[HSE06] TiSiTe (No. 129): theoretical E_gap with SO coupling = 0.00 eV
[HSE06] Hf₂InSb₃ (hafnium indium antimonide) (No. 115): theoretical E_gap with SO coupling = 0.00 eV
[r2SCAN] Au-In-Bi compound Au₄InBi (No. 63): theoretical E_gap with SO coupling = 0.00 eV
[r2SCAN] Pt8Sn (I4/mmm): theoretical E_gap with SO coupling = 0.00 eV
[r2SCAN] Nb-Ni-Pt compound Nb₂Ni₃Pt₄ (No. 12): theoretical E_gap with SO coupling = 0.00 eV
[r2SCAN] Ti-Ni-Pt compound TiNi₅Pt₆ (No. 12): theoretical E_gap with SO coupling = 0.00 eV
[HSE06] Ba₈RhAs₃Br₄ (No. 166): theoretical E_gap with SO coupling = 1.85 eV
[r2SCAN] Ta3CrAl2C2 (P3m1): theoretical E_gap with SO coupling = 0.00 eV
[HSE06] ordered SnAs₀.₅P₀.₅ (No. 166): theoretical E_gap with SO coupling = 0.00 eV
[r2SCAN] Pa-Pt-Be compound PaPtBe (No. 194): theoretical E_gap with SO coupling = 0.00 eV
[r2SCAN] Nd₂Re₃B₆ (neodymium rhenium boride) (No. 15) (remark: 4f levels left out): theoretical E_gap with SO coupling = 0.00 eV
[r2SCAN] Ti₂AuSi₂ (titanium gold silicide) (No. 127): theoretical E_gap with SO coupling = 0.00 eV